Crystal, Symmetry, Case, measured, Method, Remark, Result
β-GaAlO3, C2/m, "(100) surface, 5.9 Å film", -, PBE, -, ionization energy 6.83 eV
tetragonal SnSiO4 (100), P-42_1m, 4.5 Å thick film, -, r²SCAN+rVV10, doubtful: it includes the strain energy of another functional's geometry, E_surf 0.83 J/m^2
monoclinic CdMg2ZnO4, Pm, "neutral native Cd interstitial (Cd_i), 32-atom supercell, elemental reference states", -, r²SCAN+D4, doubtful: it includes the strain energy of another functional's geometry, E_form 3.36 eV
InSbSeTe2, R3m, "sheet, 3 layers", -, r²SCAN+D3(BJ), -, calculated band gap 0.00 eV
fluorite-type LuH2 (110), -, 14.2 Å thick film, -, PBE, -, E_surf 1.23 J/m^2
α-SnO, P4/nmm, "sheet, 1 layer", bulk SnO (P4/nmm): smallest direct gap = 2.27 eV, PBE, -, calculated minimum direct energy gap 3.258 eV
tetragonal NaZn2Ga2 (100), I4/mmm, 5.9 Å thick film, -, PET-MAD-S 1.6 (machine-learned potential), -, E_surf 0.74 J/m^2
monoclinic Hf2ZrSe6, C2/m, "Bi dopant on a Se site (Bi_Se) (next to 3 Hf), 1-in-36 replacement", -, r²SCAN+D3(BJ)-ATM, "doubtful: the moment doesn't fit the electron count, so bands are partly filled on this k-mesh", calculated E_LUMO − E_HOMO 0.000 eV
Bi2InSb3Te9, Cm, "sheet, 2 layers", -, r²SCAN+D4, doubtful, CBM depth below vacuum 4.82 eV
rhombohedral InBAsBi (11-20), R3m, 8.3 Å thick film, -, PBE, -, ionization energy 4.43 eV
trigonal GaAlAs2 (11-20), P3m1, 4.0 Å thick film, -, HSE06@PBE, -, calculated minimum direct energy gap 2.617 eV
B1 InN (110), -, 9.8 Å thick film, -, PBE, -, E_surf 1.45 J/m^2